First-principles data

1. TiTaGaC (titanium tantalum gallium carbide) (space group No. 187): DFT (r2SCAN) elastic constant C11 350 GPa, elastic constant C12 99.2 GPa, elastic constant C13 112 GPa, elastic constant C33 301 GPa, elastic constant C44 136 GPa
2. CaAl2SiO6 (space group P1): DFT (r2SCAN) elastic constant C44 97.0 GPa, elastic constant C55 67.7 GPa, elastic constant C66 90.4 GPa, elastic constant C14 -4.3 GPa, elastic constant C15 23.3 GPa, elastic constant C16 5.4 GPa
3. C16H18CuN4O12 (space group P-1): r2SCAN+rVV10 elastic constant C24 -0.5 GPa, elastic constant C25 -2.4 GPa, elastic constant C26 -2.2 GPa, elastic constant C34 -3.3 GPa, elastic constant C35 36.6 GPa, elastic constant C36 -5.6 GPa
4. Y3GeTe2 (space group No. 71): r2SCAN+rVV10 elastic constant C44 31.0 GPa, elastic constant C55 66.8 GPa, elastic constant C66 30.0 GPa
5. Mg2InNbN4 (space group Pmn21): DFT (r2SCAN) elastic constant C44 60.5 GPa, elastic constant C55 65.0 GPa, elastic constant C66 59.6 GPa
6. Ba7Ag(BO3)6 (space group No. 2): DFT (r2SCAN) elastic constant C45 -1.2 GPa, elastic constant C46 2.1 GPa, elastic constant C56 0.1 GPa
7. Ca3AgIn3Sn2 (space group P-62m): DFT (r2SCAN) elastic constant C11 86.4 GPa, elastic constant C12 35.2 GPa, elastic constant C13 26.4 GPa, elastic constant C33 93.4 GPa, elastic constant C44 35.3 GPa
8. C30H22 (space group No. 2): r2SCAN+rVV10 elastic constant C24 -0.5 GPa, elastic constant C25 -1.3 GPa, elastic constant C26 -2.6 GPa, elastic constant C34 0.5 GPa, elastic constant C35 0.5 GPa, elastic constant C36 0.8 GPa
9. NiCoFeO4 (nickel cobalt iron oxide) (space group No. 74): r2SCAN+U elastic constant C11 327 GPa, elastic constant C12 120 GPa, elastic constant C13 154 GPa, elastic constant C22 304 GPa, elastic constant C23 167 GPa, elastic constant C33 291 GPa
10. PtSnTe4 (platinum tin telluride) (space group No. 10): r2SCAN+rVV10 elastic constant C46 -8.6 GPa
11. La4YSc (space group Cmmm): DFT (r2SCAN) elastic constant C44 29.3 GPa, elastic constant C55 27.8 GPa, elastic constant C66 28.4 GPa
12. Ta-V-Mo compound TaVMo2 (space group No. 123): DFT (r2SCAN) elastic constant C11 388 GPa, elastic constant C12 159 GPa, elastic constant C13 161 GPa, elastic constant C33 391 GPa, elastic constant C44 45.2 GPa, elastic constant C66 49.1 GPa
13. Rh-Cu-Zn compound RhCu4Zn (space group No. 12): DFT (r2SCAN) elastic constant C11 252 GPa, elastic constant C12 145 GPa, elastic constant C13 112 GPa, elastic constant C22 217 GPa, elastic constant C23 144 GPa, elastic constant C33 265 GPa
14. 3R-Pr5Ni19: DFT (r2SCAN) elastic constant C11 214 GPa, elastic constant C12 115 GPa, elastic constant C13 92.7 GPa, elastic constant C33 235 GPa, elastic constant C44 59.2 GPa, elastic constant C14 4.7 GPa
15. Zr2Pt2In (space group P4/mbm): DFT (r2SCAN) elastic constant C11 225 GPa, elastic constant C12 136 GPa, elastic constant C13 122 GPa, elastic constant C33 231 GPa, elastic constant C44 70.1 GPa, elastic constant C66 72.0 GPa
16. PbCu2(TeO3)2Cl2 (space group No. 4): DFT (r2SCAN) elastic constant C11 99.3 GPa, elastic constant C12 29.4 GPa, elastic constant C13 24.3 GPa, elastic constant C22 60.4 GPa, elastic constant C23 42.1 GPa, elastic constant C33 75.8 GPa
17. VMnRuAl (space group F-43m): DFT (r2SCAN) elastic constant C11 270 GPa, elastic constant C12 106 GPa, elastic constant C44 127 GPa
18. YSc2ZnC (yttrium scandium zinc carbide) (space group No. 123): DFT (r2SCAN) elastic constant C11 187 GPa, elastic constant C12 64.2 GPa, elastic constant C13 29.8 GPa, elastic constant C33 195 GPa, elastic constant C44 60.8 GPa, elastic constant C66 63.2 GPa
19. B2 CoGa (space group No. 221): DFT (r2SCAN) elastic constant C11 267 GPa, elastic constant C12 145 GPa, elastic constant C44 122 GPa
20. Y2MnCoSi2 (yttrium manganese cobalt silicide) (space group No. 115): DFT (r2SCAN) elastic constant C11 166 GPa, elastic constant C12 34.1 GPa, elastic constant C13 65.3 GPa, elastic constant C33 139 GPa, elastic constant C44 73.6 GPa, elastic constant C66 91.0 GPa
21. Ca11Fe2N10 (space group Cm): DFT (r2SCAN) elastic constant C46 -3.1 GPa
22. Y-Co-Au compound Y8CoAu2 (space group No. 12): DFT (r2SCAN) elastic constant C46 5.5 GPa
23. anti-Ruddlesden-Popper Na4OI2: DFT (r2SCAN) elastic constant C11 47.9 GPa, elastic constant C12 14.3 GPa, elastic constant C13 12.5 GPa, elastic constant C33 39.2 GPa, elastic constant C44 11.3 GPa, elastic constant C66 19.1 GPa
24. Bi2S6O21 (space group No. 2): DFT (r2SCAN) elastic constant C45 -6.8 GPa, elastic constant C46 -5.0 GPa, elastic constant C56 0.7 GPa
25. Rb3GePSe7 (space group No. 2): r2SCAN+rVV10 elastic constant C11 32.7 GPa, elastic constant C12 7.8 GPa, elastic constant C13 7.9 GPa, elastic constant C22 24.5 GPa, elastic constant C23 15.5 GPa, elastic constant C33 27.9 GPa
26. Y4AlGe4 (yttrium aluminum germanide) (space group No. 12): DFT (r2SCAN) elastic constant C44 73.4 GPa, elastic constant C55 35.1 GPa, elastic constant C66 59.5 GPa, elastic constant C15 -0.7 GPa, elastic constant C25 -1.7 GPa, elastic constant C35 19.0 GPa
27. Sc2Pt4AlSi3 (scandium platinum aluminum silicide) (space group No. 115): DFT (r2SCAN) elastic constant C11 213 GPa, elastic constant C12 129 GPa, elastic constant C13 161 GPa, elastic constant C33 251 GPa, elastic constant C44 54.3 GPa, elastic constant C66 61.6 GPa
28. Nb-Mn-Co compound NbMnCo (space group No. 74): DFT (r2SCAN) elastic constant C44 134 GPa, elastic constant C55 118 GPa, elastic constant C66 74.2 GPa
29. KPb2(CO3)2F (space group P63/mmc): r2SCAN+rVV10 elastic constant C11 118 GPa, elastic constant C12 72.9 GPa, elastic constant C13 27.8 GPa, elastic constant C33 76.6 GPa, elastic constant C44 19.9 GPa
30. MgV2O2F6 (space group No. 1): r2SCAN+U elastic constant C24 0.6 GPa, elastic constant C25 5.2 GPa, elastic constant C26 -14.0 GPa, elastic constant C34 -0.7 GPa, elastic constant C35 -1.2 GPa, elastic constant C36 5.7 GPa
31. Sr2CaSnTe4 (space group P2/m): r2SCAN+rVV10 elastic constant C44 34.8 GPa, elastic constant C55 34.8 GPa, elastic constant C66 24.9 GPa, elastic constant C15 -13.0 GPa, elastic constant C25 13.3 GPa, elastic constant C35 0.3 GPa
32. Co-Cu-Ga compound CoCu3Ga6 (space group No. 156): DFT (r2SCAN) elastic constant C11 189 GPa, elastic constant C12 92.3 GPa, elastic constant C13 53.5 GPa, elastic constant C33 278 GPa, elastic constant C44 52.3 GPa, elastic constant C14 9.2 GPa